We ran GGA-PBE on SbNbO4 (Cmmm) (remark: doubtful: it includes the strain energy of another functional's geometry) and found that its heat of formation is -1.9 eV per atom.
We ran GGA-PBEsol on NiCu2Zn (#123) (uniaxial strain ε = +1.5% along [001]) and found that its DOS within ~0.2 eV of E_F is 0.285 states/eV per atom, its E_strained − E_unstrained is 0.994 meV per atom and its uniaxial stress (tension positive) is 1.936 GPa.
When GaGe2SbTe5 (#156) is calculated with r²SCAN, the DOS within ~0.2 eV of E_F is 0.260 states/eV per atom.
We ran GGA-PBEsol on Na2Zn2CSe (#99) (uniaxial strain ε = +1.5% along [110]) and found that its lattice parameter a is 3.857 angstrom, its lattice constant c is 7.110 angstrom, its density is 4.203 g/cm^3, its mean nearest-neighbour (NN) spacing is 2.445 angstrom, its distance from selenium to the closest atom in its first coordination shell is 2.791 angstrom and its longest Se bond length in the first coordination shell is 2.861 angstrom.